DFT results

## zirconium aluminum oxide Zr2AlO in P6_3/mmc, #194
r2SCAN results
ΔEf: -1.55 eV/atom

## ordered HfVSi0.5Ge0.5 in Cmmm, #65
MS1 results
remark: doubtful: it includes the strain energy of another functional's geometry
total-energy difference E − E(ordered Cmcm): -0.964 meV atom⁻¹